| compound | symmetry | system | functional | remark | result |
|---|---|---|---|---|---|
| KZr(HPO4)(PO4) | P2/c | O-site F (F_O), at (x, y, z) = (0.25, 0.29, 0.21), Wyckoff 4g | r²SCAN with HSE06 band edges | - | (+/−) defect level above the top of the valence band 4.65 eV; (+/−) defect level below the bottom of the conduction band 1.52 eV |
| AlN (aluminium nitride) | - | Be–vacancy defect pair (Be_Al–Va_Al) | HSE06 hybrid DFT | Be_Al–v_Al can rearrange into a lower defect; v_Al can rearrange into a lower defect | binding energy of the complex ((Be_Al–Va_Al)× from Be_Al× + Va_Al×, energy released on pairing) 0.70 eV; binding energy of the complex ((Be_Al–Va_Al)′ from Be_Al′ + Va_Al×, energy released on pairing) 0.18 eV; binding energy of the complex ((Be_Al–Va_Al)′′ from Be_Al′ + Va_Al′, energy released on pairing) -0.07 eV; binding energy of the complex ((Be_Al–Va_Al)′′′ from Be_Al′ + Va_Al′′, energy released on pairing) -0.52 eV |